LDA predicts that Sb2STe2 in R3m (-0.5% (0001) biaxial strain) has an E_strained − E_unstrained of 0.375 meV atom⁻¹ and an avg. in-plane stress (+ = tension) of -0.436 GPa.